ZrO2:(La,V) in the polar Pca2₁ phase, on 9.38% and 9.38% of cation sites respectively (at zero stress, one Zr26La3V3O64 SQS realization, spatially uniform switching, roles of polar and spacer layers exchanged) was studied in r²SCAN+rVV10 (remark: the polar phase is strongly distorted), where its mean travel of the anions relative to the cations equals 0.469 Å and its effective charge of an anion over its travel equals -1.98 e.
Within r2SCAN meta-GGA, Ni at the (11-24)[1-100] symmetric tilt grain boundary of hcp Ru (1 solute atom per 0.65 nm²) (remark: this method missed its lab check) is found to have a segregation energy from a substitutional site in bulk Ru (negative if bound) (most stable site) of -0.37 eV.
An Os substitutional on Hf (OsHf) in monoclinic HfO2 (charge 0, spin 1, about C1 symmetry, nucleus: Hf with 7 O at 2.04 to 2.29 Å, 3.35 Å from the atom with the most spin, mean of 2 alike) was studied in PBEsol on HSE06 geometries (remark: hardly checked against measurements for such a metal; the isotropic part lacks core polarization), where its isotropic ¹⁷⁷Hf hyperfine coupling a equals 9.76 MHz and its axial ¹⁷⁷Hf hyperfine coupling b (A∥ = a + 2b) equals 0.55 MHz.
A W interstitial (W_i) in ordered AlSb0.75As0.25 (P-43m) (atomically ordered alloy, growth limit most favourable to defect formation, tungsten chemical potential of 0 eV measured from the element) was studied in r²SCAN+rVV10 with HSE06 band edges (remark: a lower state may be missing; not checked against measurements), where its formation energy with Fermi level at valence band top (charge +2) equals 2.67 eV, its formation energy with Fermi level at valence band top (charge +1) equals 3.02 eV, its formation energy with Fermi level at valence band top (charge 0) equals 3.81 eV, its formation energy with Fermi level at valence band top (charge -2) equals 7.58 eV and its formation energy with Fermi level in mid gap equals 3.73 eV.
A pair made of a Sn substitutional on Ga and a Ga vacancy defect (SnGa–VGa) in GaN (charge 0, spin 1, about Cs symmetry, nucleus: Sn with 4 N at 1.98 to 2.11 Å, part of the defect, 4.62 Å from the atom with the most spin) was studied in PBEsol on HSE06 geometries, where its net spin on the atom (in its Voronoi cell) equals 0.002 electrons.
Within RPBE on rescaled PBEsol geometries, Ni (Fm-3m) is found to have a bulk density of states at the Fermi level of 1.73 states/(eV atom).
Vacancy-mediated vanadium diffusion in TaB2 (P6/mmm) (replacing tantalum, with a tantalum-site vacancy as its partner) was studied in r2SCAN meta-GGA (remark: this method missed its lab check; the ideal crystal is unstable in this method), where its activation energy of diffusion at a fixed vacancy concentration equals 5.74 eV.
Within LAK on r²SCAN geometries, an O atom (bonded to 4 In; 3.24 Å from the defect) at an O vacancy holding two H (charge 0; as two H on metals; the missing O was bonded to 3 In and 1 Ga; nearest metals Ga at 1.8 Å, In at 2.3 Å, In at 2.4 Å, In at 2.5 Å and In at 3.6 Å) in amorphous phase of In-Ga-Zn-O with 10:1:1 cation stoichiometry (remark: such values missed their lab check; a learned potential made the glass; includes a lasting rearrangement of the glass; the sign means little, as η is near 1) is found to have a quadrupole coupling C_Q of ¹⁷O of -2.52 MHz.
Within LAK on r²SCAN geometries, an O atom (bonded to 2 Ga and 1 Zn; 3.43 Å from the defect) at an O vacancy with one H 2.7 Å away (charge -1; as H on metal; the missing O was bonded to 1 In and 2 Zn; the metals nearest to the vacant site are Zn at 1.2 Å, Zn at 1.8 Å, In at 2.3 Å, Ga at 2.9 Å and Ga at 2.9 Å) in a-InGaZnO4 (remark: such values missed their lab check; a learned potential made the glass; metals trap two of the electrons, and in HSE06 such forms are almost never as stable as charge +1) is found to have a quadrupole coupling C_Q of ¹⁷O of 5.31 MHz.
Within r²SCAN+rVV10, the ligand transfer F* + CCl4 → Cl* + CFCl3, which hands Cl to a top In atom (originally bonded to 6 F) on InF3(01-12) (1.17 nm² cell) (remark: not checked against measurements) is found to have an adsorption energy before reaction (negative if bound) of -0.44 eV, a reaction energy (from the separated reactants to the separated products) of -0.58 eV and a reaction energy (from the separated reactants to the adsorbed products, before desorption) of -0.58 eV.
Within PBEsol on HSE06 geometries, a pair made of an As substitutional on Si and a Ga substitutional on Si (AsSi–GaSi) in alpha-quartz SiO2 (charge +1, spin 1/2, about C1 symmetry, nucleus: Si with 4 O at 1.59 to 1.70 Å, 1.7 Å from the atom with the most spin) (remark: HSE06, which gave the structure, may spread the hole too far; the isotropic part lacks core polarization) is found to have an isotropic ²⁹Si hyperfine coupling a of 23.6 MHz and an axial ²⁹Si hyperfine coupling b (A∥ = a + 2b) of -0.37 MHz.
Within r2SCAN meta-GGA, an O atom (bonded to 2 Ga and 1 Zn; 1.67 Å from the defect) at an O vacancy holding one H (charge -1; as H on metal; the missing O was bonded to 2 Ga and 1 Zn; nearest metals Ga at 1.7 Å, Zn at 1.9 Å, Ga at 2.5 Å, Zn at 3.2 Å and Ga at 3.3 Å) in amorphous phase of In-Ga-Zn-O with 1:3:6 cation stoichiometry (remark: not checked against measurements; a learned potential made the glass; it may ionize in a larger cell; metals trap two of the electrons, and in HSE06 such forms are almost never as stable as charge +1; without the cell's charged background, about 0.2 eV higher per unit of positive charge; with the core hole its sign may differ) is found to have an initial-state O 1s binding-energy shift (relative to its element's mean in the defect-free film) of -0.45 eV and an initial-state O 1s binding-energy shift (relative to the same atom without the defect) of -0.27 eV.
A Fe substitutional on Si (FeSi) in 3C-SiC (F-43m) (q = +2, 2 unpaired spins) was studied in DFT (PBEsol) (remark: from a small supercell, whose images affect the defect strongly), where its distance from Fe to C (the 4 nearest C) equals 1.86 Å and its stretching force constant between Fe and C (the 4 nearest C) equals 10.5 eV/Å².
A pair made of a Hf substitutional on Al and an Al vacancy defect (HfAl–VAl) in AlN (charge -1, spin 1/2, about C1 symmetry, nucleus: N with 3 Al at 1.87 to 1.89 Å, with the most spin) was studied in DD-PBE0 on HSE06 geometries, where its isotropic ¹⁴N hyperfine coupling a equals 28.6 MHz, its axial ¹⁴N hyperfine coupling b (A∥ = a + 2b) equals 37.7 MHz, its quadrupole coupling eQVzz/h of ¹⁴N equals 5.53 MHz and its net spin on the atom (in its Voronoi cell) equals 0.835 electrons.
Within PBEsol + non-self-consistent spin-orbit coupling on rescaled r²SCAN geometries, an unsupported 1.22-nm-thick nanosheet with (100) faces, made of PtAl (P2_13) (10 at. layers, each face Al/Pt-term. and cut 0.92 Å above next Al/Pt layer, ordered Cl(ads) on top face, 4.2 at./nm², T = 300 K, I ∥ higher-conductance in-plane <100>) (remark: not checked against measurements) is found to have a ballistic conductance per width of 3.97 G₀/nm, a ballistic conductance per cross-sectional area of 0.253 ×10¹⁵ S/m², a ratio to the bulk's ballistic conductance per area of 1.28, a ratio to the bulk's conductivity (at the same constant relaxation time) of 1.07 and a ratio to the clean film's ballistic conductance (along the same crystal direction) of 0.854.
Within HSE06 (relaxed in HSE06), H interstitial in amorphous In-Sn-O (In:Sn = 5:1) (remark: a learned potential made the glass; not checked against measurements; leaves out levels buried in the valence band; some of its traps are shallow in r2SCAN, and may ionise in a larger cell) is found to have a standard deviation over sites of the filled Kohn-Sham defect level (charge -1, as a hydroxyl beside two trapped electrons) of 0.22 eV.
Within r²SCAN+rVV10, the etch step (*Ge)GeH2F + HF(g) → *GeH + GeH2F2(g) (HF breaking the last Ge-Ge back bond) on H-Ge(111) surface with each top Ge atom singly terminated (simulation cell of 1.25 nm²) is found to have a Ge-F distance at the transition state (a bond that the reaction forms) of 2.05 Å, a Ge-H distance at the transition state (a bond that the reaction forms) of 1.77 Å, a F-H distance at the transition state (a bond that the reaction breaks) of 1.36 Å, a Ge-Ge distance at the transition state (a bond that the reaction breaks) of 2.79 Å and a lower bound on the transition state's imaginary frequency of 895 cm-1.
a Si dangling bond (backed by two Si and one Ge) with Sb in place of the Si near the interface of SiO2 on Si0.5Ge0.5(001) strained to Si (0.8 Å from interface 2 on the Si0.5Ge0.5 side) was studied in HSE06 hybrid DFT (remark: one site in one model), where its net spin moment (charge state 0) equals 0.00 μB, its length of the Sb atom's shortest bond, to Si (charge state 0) equals 2.608 Å and its intrinsic atomic orbital (IAO) charge of the Sb atom (charge state 0) equals 0.11 e.
a single Al adatom at a B step (with a triangular microfacet) of Ag(111) was studied in transition-state theory on RPBE with r²SCAN+rVV10's prefactor (remark: the same calculation in r2SCAN+rVV10 missed its lab check on barriers; the adatom is metastable, as it's lower once it enters or rearranges the surface; only a scale, as the barrier is under 3 kT), where its rate per path of hopping on the terrace (25 °C) equals 1e+12 s⁻¹, its rate per path of hopping on the terrace (100 °C) equals 1.2e+12 s⁻¹, its rate per path of hopping on the terrace (250 °C) equals 1.5e+12 s⁻¹ and its rate per path of hopping on the terrace (400 °C) equals 1.7e+12 s⁻¹.
A Mg substitutional on C (MgC) in Si2CN4 (Aea2) was studied in r2SCAN meta-GGA (remark: this charge state isn't settled), where its distance from the Mg atom to its nearest neighbour, N (charge -1) equals 1.92 Å, its displacement of the Mg atom from the lattice site (charge -1) equals 1.57 Å, its distance from the Mg atom to its nearest neighbour, N (charge -2) equals 1.95 Å and its displacement of the Mg atom from the lattice site (charge -2) equals 1.23 Å.
Within rev-vdW-DF2, an ordered monolayer of the phosphonic acid C11H26NO3P (R-PO(OH)2 → RPO3H* + H*, R = 11-aminoundecyl, H* on a surface anion) on bare m-WO3(001) surface (1.84 × 10¹⁴ molecules/cm², 1 per cell) (remark: this kind of calculation missed its lab check; protons moved, so the layer isn't quite the equation's product) is found to have a monolayer thickness (from the uncoated surface's top atom to the molecules', not counting H) of 6.3 Å.
Within r²SCAN ΔSCF, a Ga atom (neighbours O at 1.90, 2.00, 2.03, 2.09 and 2.17 Å; H at 1.72 Å; nearest metal In at 2.93 Å; 1.72 Å from the defect) at interstitial H (charge -1; as H on metal; nearest metals Ga at 1.7 Å, Zn at 2.2 Å, In at 2.2 Å, Zn at 2.8 Å and In at 3.1 Å) in amorphous phase of In-Ga-Zn-O with 1:1:2 cation stoichiometry (remark: not checked against measurements; a learned potential made the glass; usually not the lowest form at this charge; without the cell's charged background, about 0.2 eV higher per unit of positive charge) is found to have a core-level Ga 2p binding-energy shift (relative to its element's mean in the defect-free film) of -0.09 eV.
the hydrolysis of the Ge-Ge bond in Ge(OH)F2-GeH3 (a cluster model of germanium) in aqueous solution (3 additional explicit water molecules, pure water, associative mechanism) was studied in ωB97M-V/SMD//B3LYP-D4 (remark: this method missed its lab check; ωB97M-V's barriers for Ge and SiGe are far above those from measured etch rates), where its Gibbs energy barrier at 25 °C (largest rise from the reactants or any minimum reached first) equals 179.9 kJ/mol and its log10 of the Eyring rate per bond in s⁻¹ (25 °C, in pure water) equals -18.7.
C at an interstitial site near the interface between (0001)-oriented 4H-SiC and its Al2O3 overlayer (1.0 Å into the amorphous Al2O3 from interface 1, the Si face, (0001), of 4H-SiC against Al2O3, bonded to 1 O + 1 Si at charge +2, bonded to 1 Al + 1 H + 1 O + 1 Si at charge -2) was studied in HSE06 hybrid DFT (remark: one site in one model; includes a wider rearrangement of the stack; the defect moves or rebonds away from this site; this method missed its lab check), where its transition level above valence band of 4H-SiC (0/-1) equals 2.10 eV, its transition level below conduction band of 4H-SiC (0/-1) equals 1.04 eV, its transition level above valence band of amorphous Al2O3 (0/-1) equals 3.81 eV and its transition level below conduction band of amorphous Al2O3 (0/-1) equals 1.63 eV.